Computed values

| Crystal | Case | Theory | Remark | Result |
|---|---|---|---|---|
| gas-phase dissociative ionization e⁻ + V(OH)(OEt)3 → V(OH)(OEt)2 + OEt⁺ (rearranged) + 2 e⁻ | - | r2SCAN-D4//ωB97X-D3(BJ) | not checked against measurements | E_th (thermochemical, 0 K) 10.10 eV |
| gaseous In2(C8H15N2)2(Me)4 (C8H15N2 has SMILES CC(C)(C)N=C1CCC[N-]1) | from the crystal with space group P21/c, 4 formula units per primitive cell, hypothetical packing copied from the Al analogue | rev-vdW-DF2 | - | total dipole moment μ_tot 2.69 D; average indium–nitrogen bond length 2.241 angstrom; average indium–carbon bond length 2.186 angstrom |
| gas-phase dissociation MnEt(CO)5⁺ → Mn(CO)5⁺ + C2H5 | - | ωB97M-V//ωB97X-D3(BJ) | not checked against measurements; the double hybrid and the other functionals disagree | reaction energy for dissociation at 0 K 1.09 eV |
| the reaction CH2C(CH2)NC(CH2)N* → CH2C(CH2)N* + CH2CN* on Ni/Si-terminated NiSi(010) (axes b < a < c) | - | harmonic transition-state theory on r2SCAN+rVV10//rev-vdW-DF2 | the same calculation in rev-vdW-DF2 missed its lab check on barriers; the barrier may be too low, as DFT didn't follow the whole path | log10 k_b (s⁻¹ per site, unit coverages) at 300 °C 4.3 |
| silver at the coincidence-lattice interface between Mo(110) and the N-terminated (000-1) face of wurtzite-structure AlN | substituting on the most compressed Mo site, one solute atom per 0.84 nm², matched at 6:5 surface cells, rotated by 19.5°, AlN strained by 1.4% and -0.6% | r2SCAN meta-GGA | not checked against measurements; an idealized interface, with no sites tried inside the AlN | impurity segregation energy with respect to the substitutional position in bulk Mo (negative = attractive) -1.02 eV |
| ML GaSe atop polar ML CuBiP2Se6 | (√3×√3)R30° on (1×1), polar layer strained to fit, with GaSe on its Cu-bearing face and its dipole pointing toward that face | HSE06 on r2SCAN+rVV10 geometries | not checked against measurements | calculated band gap 2.19 eV |
| hydroxylated α-quartz SiO2(0001) (9.7 geminal OH/nm²) | Si atom (in Cl5Si2; bonded to 2 Cl and Si, and to O of the surface) of the adsorbed product of the step O-H* + Si2Cl6 → O-Si(SiCl3)Cl2* + HCl (SiCl3 = trichlorosilyl), surface coverage 0.70 nm⁻² | r2SCAN ΔSCF on r2SCAN+rVV10 geometries | its lab check passed, but had no case like this; the product may have lower forms | Si 2p3/2 binding energy (referenced to the vacuum level of the adsorbate-free surface, calibrated to one measured line) 108.57 eV; Si 2p3/2 binding energy shift relative to the substrate peak -0.11 eV; initial-state term of ΔE_B(Si 2p3/2) relative to the substrate line 0.52 eV; final-state contribution to the Si 2p3/2 core-level shift relative to the substrate peak -0.63 eV |
| a free-standing (101) film of 8 cation layers cut from polar orthorhombic (Pca21) ZrO2 | polar axis c, at +1.5% biaxial strain, with 1 × (OH⁻ added on the positive face and H⁺ added on the negative face) per 38 Å² cell | one-shot HSE06 on r2SCAN+rVV10 orbitals and geometries | not checked against measurements; the bare film is only metastable | adsorption energy ΔE_ads of H2O on the bare slab, normalized per pair of surface charges added (negative if stabilizing) -2.757 eV |